When a C atom (bonded to 3 H and N; one of 2 alike) of intact adsorbed HNMe2 on bare m-HfO2(001) surface (coverage 0.95 per nm²) is calculated with r2SCAN ΔSCF on r2SCAN+rVV10 geometries (remark: its lab check passed, but had no case like this; the surface is metastable, as it has a lower form), the BE(C 1s) relative to E_vac of the surface prior to adsorption (single-line experimental calibration) is 291.55 eV.